Computed values

crystal & case & functional & remark & result \\
\hline
bare W(110) slab & reaction [C4H10O3P]* + Mo(PhEt)2 → [C4H10O3P]Mo(PhEt)* + PhEt (Mo(PhEt)2 = bis(ethylbenzene)molybdenum) at a full inhibitor layer of butylphosphonic acid (bound by BuPO3H2 → PC4H10O3* + ½ H2; 5.4 per nm²), less one molecule per cell,, A = 1.48 nm² per cell & optB88-vdW//r2SCAN+rVV10 & not checked against measurements; the reference layer relaxed to a lower form & reaction energy (from the separated reactants to the separated products) 2.18 eV \\
reaction cyclo[CH2CHCHCHCHCH]* → C6H6* + H* on Al-terminated RuAl(100) & - & harmonic transition-state theory on RPBE//rev-vdW-DF2 & - & log10 of the forward rate constant in s⁻¹ (200 °C) 6.1; log10 of the forward rate constant in s⁻¹ (300 °C) 7.6; log10 of the forward rate constant in s⁻¹ (400 °C) 8.6; log10 of the backward rate constant in s⁻¹ (300 °C, per site at unit coverages) 5.1 \\